Q: What does harmonic transition-state theory on optB88-vdW//rev-vdW-DF2 give for cyclo[CH(O)CHCHCH2CHCH]* + O* → cyclo[CH(O)CHCHCHCHCH]* + OH* on Ir(100) (remark: the same calculation in rev-vdW-DF2 missed its lab check on barriers)?
A: The common logarithm of the rate constant of the forward reaction in s⁻¹ per site, at 200 °C and unit coverages is 3.8, the common logarithm of the rate constant of the forward reaction in s⁻¹ per site, at 300 °C and unit coverages is 5.5, the common logarithm of the rate constant of the forward reaction in s⁻¹ per site, at 400 °C and unit coverages is 6.7 and the log10 of the reverse rate constant in s⁻¹ at 300 °C, per site at unit coverages is 2.0.